Calculated properties

| formula | case | functional | remark | result |
|---|---|---|---|---|
| aqueous cleavage of the Si-N bond of Si(OSi(OH)3)(OH)2-NHSiH3 (a cluster model of nitride with silica on it) by F⁻ with NH4⁺ | associative mechanism, 3 additional explicit waters, preformed etchant complex at 1 mol/L | ωB97M-V/SMD//B3LYP-D4 | this method missed its lab check; in ωB97M-V/SMD it lies below a neighboring minimum, so is no barrier from that side | relative Gibbs energy of the third transition state (hydrogen transfer, 25 °C, separated reactants = 0) 21.1 kJ mol⁻¹; G(TS4) − G(separated reactants) for Si-N cleavage at 25 °C 26.2 kJ mol⁻¹ |
| cleavage of the Si–N bond of the Si(NH2)2-NH unit of cyclic Si(NH2)2NH(SiH2NH)3, a cluster model of Si3N4, by F⁻ in aqueous solution | microsolvated by 3 extra waters, 1 mol/L etchant, associative route | LC-ωPBE-D3(BJ)/SMD//B3LYP-D4 | this method missed its lab check | G(TS3, Si-N breaking) − ΣG(isolated reactants) at 25 °C 92.6 kJ mol⁻¹; Gibbs energy ΔG of the post-reactive complex relative to the reactants at infinite separation (25 °C) 17.3 kJ mol⁻¹ |
| the aqueous cleavage of the Si-O bond of SiF3-OSiH3 (a cluster model of SiO2) by HF | 4 further explicit waters, etchant at 1 mol/L, associative path | LC-ωPBE-D3(BJ)/SMD//B3LYP-D4 | this method missed its lab check; in ωB97M-V/SMD it lies below a neighboring minimum, so is no barrier from that side | relative Gibbs energy of the third transition state (hydrogen transfer, 25 °C, separated reactants = 0) 2.0 kJ mol⁻¹ |
| aqueous-phase breaking of the Si-H bond of SiH(OH)2-H by the F⁻ ion | microsolvated by 3 extra waters, 1 mol/L etchant, associative route | ωB97M-V/C-PCM//B3LYP-D4 | this method missed its lab check; in ωB97M-V/SMD it lies below a neighboring minimum, so is no barrier from that side | relative Gibbs energy of the third transition state (hydrogen transfer, 25 °C, separated reactants = 0) 39.6 kJ mol⁻¹ |
| Si–N bond cleavage by aqueous OH⁻ in the silicon nitride cluster model Si(NH2)2(OH)-NHSiH3 | microsolvated by 6 extra waters, 1 mol/L etchant, associative route | LC-ωPBE-D3(BJ)/SMD//B3LYP-D4 | this method missed its lab check; in ωB97M-V/SMD it lies below a neighboring minimum, so is no barrier from that side | relative Gibbs energy of the third transition state (hydrogen transfer, 25 °C, separated reactants = 0) -2.7 kJ mol⁻¹ |
| aqueous Si-O scission with H3PO4 as the etching species (SiF3-OSi(OH)3 cluster for SiO2) | +1 explicit H2O, [etchant] = 1 M, associative route | r2SCAN-D4/SMD//B3LYP-D4 | this method missed its lab check; in ωB97M-V/SMD it lies below a neighboring minimum, so is no barrier from that side | relative Gibbs energy of the third transition state (hydrogen transfer, 25 °C, separated reactants = 0) 21.7 kJ mol⁻¹ |
| aqueous scission of the silicon–oxygen bond in Si(OSiH3)(OH)2-OSiH3 (a molecular model for SiO2) by H3PO4 in the presence of H3O⁺ | associative mechanism, 3 additional explicit waters, preformed etchant complex at 1 mol/L | PBE0-D3(BJ)/SMD//B3LYP-D4 | this method missed its lab check; in ωB97M-V/SMD it lies below a neighboring minimum, so is no barrier from that side | G(TS3, Si-O breaking) − ΣG(isolated reactants) at 25 °C 72.0 kJ mol⁻¹ |
| the aqueous cleavage of the Ga-As bond of Ga(OH)2(H2O)-AsH2 (a cluster model of GaAs) by HCl | 3 further explicit waters, etchant at 1 mol/L, its parts already together, a path on which the metal first binds the new group | r2SCAN-D4/SMD//B3LYP-D4 | this method missed its lab check; in ωB97M-V/SMD it lies below a neighboring minimum, so is no barrier from that side; includes the metal's uptake of water; the metal may hold too few waters | G(TS3, Ga-As breaking) − ΣG(isolated reactants) at 25 °C -17.7 kJ mol⁻¹ |